First-principles data

At the r2SCAN+rVV10 level, Fm-3m HoTe(100) on Fm-3m Cu(111) shows a work of separation of 1.68 J/m², a shortest distance across of 2.70 Å and a contact potential of -1.60 eV.
According to r2SCAN+rVV10, a film of Co2FeAl(111) on tetragonal HfO2(101) (remark: this method failed a lab check: work of separation) has a work of separation of 1.66 J/m².
At the a dielectric-dependent hybrid + SOC level, the BaTiO3/K0.5Ag0.5Nb0.25Sb0.75O3 heterojunction, pseudomorphic on BaTiO3(001) shows a hole barrier from the first layer into the second of 0.162 eV, a calculated first layer's gap of 3.19 eV and a calculated second layer's gap of 2.70 eV.
According to r2SCAN+rVV10 with HSE06 band edges, a TeO2/BiOBr van der Waals heterostructure has an electron barrier from the lower sheet into the upper of 1.91 eV.